Computed values

## wurtzite GaN (P6₃mc), Ge–Mn defect pair (Ge_Ga–Mn_Ga), charge +1, spin 2, about C1 symmetry, nucleus: Ga with 4 N at 1.94 to 1.95 Å, 3.16 Å from the atom with the most spin
HSE06 hybrid DFT results
remark: the isotropic part lacks core polarization
principal ⁶⁹Ga hyperfine value (smallest in size): 13.5 MHz
principal ⁶⁹Ga hyperfine value (middle in size): 14.5 MHz
principal ⁶⁹Ga hyperfine value (largest in size): 17.1 MHz